Calculated properties

1. monoclinic AsSb₃P₂ (space group Cm, no. 8): r2SCAN-L (remark: doubtful: it includes the strain energy of another functional's geometry) alloy formation enthalpy from the Cm parent compounds AsP₅ and AsSb₅ 30.93 meV atom⁻¹